Task: estimate the PET-OMAD-S (machine-learned potential) result for monoclinic Lu4PAsSb2 [P2/m, No. 10] (remark: without LO-TO splitting).
Answer: highest-frequency Γ mode without LO–TO splitting 237 cm⁻¹

Q: What does MACE-MPA-0 (machine-learned potential) give for trigonal Ti3Ru3C4 [P3m1, No. 156] (remark: doubtful: it relaxed to a cell whose proportions differ from the given one's by over 8%; without LO-TO splitting)?
A: The highest-frequency Γ mode without LO–TO splitting is 589 cm⁻¹.

Q: What does MACE-MPA-0 (machine-learned potential) give for SrYMg4Ir2 [Amm2] (remark: without LO-TO splitting)?
A: The highest-frequency Γ mode without LO–TO splitting is 277 cm⁻¹.

Task: estimate the MACE-MPA-0 (machine-learned potential) result for orthorhombic CdZn5 [Cmmm, No. 65] (remark: without LO-TO splitting).
Answer: highest-frequency Γ mode without LO–TO splitting 137 cm⁻¹

Task: estimate the DFT-PBEsol result for tetragonal CaLaFe4Pb4 [P4/mmm, No. 123] (remark: without LO-TO splitting).
Answer: highest-frequency Γ mode without LO–TO splitting 206 cm⁻¹

Q: What does DFT-PBEsol give for orthorhombic KNaTa2O6 [Amm2, No. 38] (under biaxial strain of +3% in the (100) plane, other dimensions fixed) (remark: without LO-TO splitting)?
A: The highest-frequency Γ mode without LO–TO splitting is 837 cm⁻¹.

Task: estimate the PET-OMat-S (machine-learned potential) result for CaCuFeGe2 [I-4m2] (remark: not the ground state; without LO-TO splitting).
Answer: highest-frequency Γ mode without LO–TO splitting 246 cm⁻¹

Task: estimate the DFT-r2SCAN result for tetragonal YOs2Ge2 [I4/mmm, No. 139] (remark: without LO-TO splitting).
Answer: highest-frequency Γ mode without LO–TO splitting 272 cm⁻¹

Q: What does PET-OMAD-S (machine-learned potential) give for TiNb15 [Pm-3m] (remark: without LO-TO splitting)?
A: The highest-frequency Γ mode without LO–TO splitting is 219 cm⁻¹.

Q: What does PET-OMAD-S (machine-learned potential) give for tetragonal BeCdPb2As4 [I-4, No. 82] (remark: without LO-TO splitting)?
A: The highest-frequency Γ mode without LO–TO splitting is 495 cm⁻¹.

Q: What does DFT-PBEsol give for In2Al4As3P3 [P3m1] (remark: without LO-TO splitting)?
A: The highest-frequency Γ mode without LO–TO splitting is 445 cm⁻¹.

Task: estimate the SevenNet-l3i5 (machine-learned potential) result for rhombohedral MgLa2HfO6 [R3, No. 146] (remark: without LO-TO splitting).
Answer: highest-frequency Γ mode without LO–TO splitting 680 cm⁻¹

Task: estimate the MACE-MPA-0 (machine-learned potential) result for orthorhombic Y2ReRu2 [Immm, No. 71] (remark: without LO-TO splitting).
Answer: highest-frequency Γ mode without LO–TO splitting 203 cm⁻¹

Q: What does DFT-PBEsol give for tetragonal Ti2FePd9 [P4/mmm, No. 123] (remark: without LO-TO splitting)?
A: The highest-frequency Γ mode without LO–TO splitting is 245 cm⁻¹.

Q: What does Stillinger-Weber (force field) give for orthorhombic Zn2Cd2S2SeTe [Amm2, No. 38] (remark: without LO-TO splitting)?
A: The highest-frequency Γ mode without LO–TO splitting is 420 cm⁻¹.

Q: What does PET-OMAD-S (machine-learned potential) give for Sc2Nb6AsP3 [Amm2] (remark: without LO-TO splitting)?
A: The highest-frequency Γ mode without LO–TO splitting is 381 cm⁻¹.